Computed values

With RPBE//rev-vdW-DF2, we obtain for an adlayer of atomic F on Si-terminated IrSi(011) (axes b < a < c) (1.57 nm² cell) (remark: not checked against measurements) an adsorbate formation energy averaged over the layer, 0.6 nm⁻², with the chemical potential set by F2(g) of -4.12 eV, an adsorbate formation energy averaged over the layer, 2.5 nm⁻², with the chemical potential set by F2(g) of -4.11 eV and an adsorbate formation energy averaged over the layer, 5.1 nm⁻², with the chemical potential set by F2(g) of -4.05 eV. Calculations on an adlayer of atomic O on Al-terminated Al3Ta(110) (1.4 nm² cell) with r²SCAN+rVV10//rev-vdW-DF2 (remark: not checked against measurements; the surface itself rearranges; at best metastable in rev-vdW-DF2; may be far too high, as forms that rebuild the surface were set aside) yield an adsorbate formation energy averaged over the layer, 22.2 nm⁻², with the chemical potential set by O2(g) of -4.31 eV. With RPBE//rev-vdW-DF2, we obtain for an adlayer of atomic H on Ru(10-15) (1.35 nm² cell) an adsorbate formation energy averaged over the layer, 0.7 nm⁻², with the chemical potential set by H2(g) of -0.49 eV, an adsorbate formation energy averaged over the layer, 3.0 nm⁻², with the chemical potential set by H2(g) of -0.52 eV, an adsorbate formation energy averaged over the layer, 5.9 nm⁻², with the chemical potential set by H2(g) of -0.50 eV, an adsorbate formation energy averaged over the layer, 8.9 nm⁻², with the chemical potential set by H2(g) of -0.44 eV, an adsorbate formation energy averaged over the layer, 11.8 nm⁻², with the chemical potential set by H2(g) of -0.41 eV and an adsorbate formation energy averaged over the layer, 14.8 nm⁻², with the chemical potential set by H2(g) of -0.38 eV. Calculations on an adlayer of acac on Co/Si-terminated CoSi(100) (1.56 nm² cell, acac: acetylacetonate) with RPBE//rev-vdW-DF2 (remark: not checked against measurements) yield a mean formation energy per adsorbate at 5.1 per nm², referenced to CH4(g), H2O(g) and H2(g) of 7.64 eV. Calculations on an adlayer of TiCp on Al-terminated γ-TiAl(110) (slab area 1.83 × 10⁻¹⁴ cm² per cell) with RPBE//rev-vdW-DF2 (remark: not checked against measurements) yield an average formation energy per adsorbate at a coverage of 2.7 nm⁻², relative to bulk Ti and gas-phase CH4 and H2 of 5.16 eV. With r²SCAN+rVV10//rev-vdW-DF2, we obtain for C/RhSi(011) with Si termination (MnP-type, b < a < c setting) (slab area 1.58 × 10⁻¹⁴ cm² per cell) (remark: not checked against measurements) an average formation energy per adsorbate at a coverage of 0.6 nm⁻², relative to gas-phase CH4 and H2 of 3.09 eV and an average formation energy per adsorbate at a coverage of 2.5 nm⁻², relative to gas-phase CH4 and H2 of 3.04 eV. With optB88-vdW//rev-vdW-DF2, we obtain for an adlayer of atomic N on Ni/Si-terminated NiSi(111) (1.16 nm² cell) (remark: not checked against measurements; the surface itself rearranges) an adsorbate formation energy averaged over the layer, 5.2 nm⁻², with the chemical potential set by N2(g) of -0.71 eV, an adsorbate formation energy averaged over the layer, 10.4 nm⁻², with the chemical potential set by N2(g) of -0.72 eV and an adsorbate formation energy averaged over the layer, 15.5 nm⁻², with the chemical potential set by N2(g) of -0.50 eV. Calculations on an adlayer of NH2 on Si-terminated ZrSi2(021) (axes c < a < b) (0.92 nm² cell) with rev-vdW-DF2 (remark: not checked against measurements; the surface itself rearranges; at best metastable in rev-vdW-DF2; may be far too high, as forms that rebuild the surface were set aside) yield an average formation energy per adsorbate at a coverage of 15.3 nm⁻², relative to gas-phase NH3 and H2 of -0.20 eV. With rev-vdW-DF2, we obtain for CN adlayer on the Al/Co-terminated CoAl(110) surface (slab area 0.91 × 10⁻¹⁴ cm² per cell) (remark: not checked against measurements; at best metastable in rev-vdW-DF2) a mean formation energy per adsorbate at 8.8 per nm², referenced to CH4(g), NH3(g) and H2(g) of 2.26 eV. Calculations on Al(CH3) adsorbed on Rh(211) (slab area 1.07 × 10⁻¹⁴ cm² per cell) with RPBE//rev-vdW-DF2 (remark: not checked against measurements; at best metastable in rev-vdW-DF2; a forced packing, past saturation) yield an average formation energy per adsorbate at a coverage of 12.2 nm⁻², relative to bulk Al and gas-phase CH4 and H2 of -0.15 eV. Calculations on an adlayer of SiH3 on Si/Ti-terminated Ti5Si3(0001) (1.44 nm² cell) with rev-vdW-DF2 (remark: not checked against measurements; the surface itself rearranges) yield an average formation energy per adsorbate at a coverage of 6.9 nm⁻², relative to gas-phase SiH4 and H2 of -0.82 eV and an average formation energy per adsorbate at a coverage of 8.3 nm⁻², relative to gas-phase SiH4 and H2 of -0.53 eV. With RPBE//rev-vdW-DF2, we obtain for an adlayer of atomic N on Al/Rh-terminated RhAl(110) (1.01 nm² cell) (remark: not checked against measurements) an adsorbate formation energy averaged over the layer, 1.0 nm⁻², with the chemical potential set by N2(g) of 0.60 eV and an adsorbate formation energy averaged over the layer, 4.0 nm⁻², with the chemical potential set by N2(g) of 0.59 eV.